Computed values

compound  system  method  remark  mean Born effective charge of K [e]  mean Born effective charge of Zr [e]  mean Born effective charge of O [e]
potassium-doped ZrO2 in the polar Pca2_1 phase, K on 6.25% of cation sites with compensating V_O on 4.69% of O sites  fully relaxed, single Zr30K2O61 SQS  r2SCAN+rVV10  a more distorted form of the stress-free polar phase is lower  1.24  5.29  -2.64